Computed values

Task: estimate the r²SCAN result for an ordered alloy with Zr on 1 of 16 Cu sites in Cu [Fm-3m] (neutral Cu<sub>15</sub>Zr cell of space group Fmmm, uniaxial tension along [110], other stress components relaxed).
Answer: distance between the Cu-Cu neighbours that the load stretches most (at 0% tensile strain) 2.511 Å, distance between the Cu-Cu neighbours that the load stretches most (at 1% tensile strain) 2.543 Å, distance between the Cu-Cu neighbours that the load stretches most (at 2.5% tensile strain) 2.593 Å, distance between the Cu-Cu neighbours that the load stretches most (at 3.8% tensile strain) 2.635 Å, distance between the Cu-Cu neighbours that the load stretches most (at 4.4% tensile strain) 2.657 Å and distance between the Cu-Cu neighbours that the load stretches most (at 5% tensile strain) 2.678 Å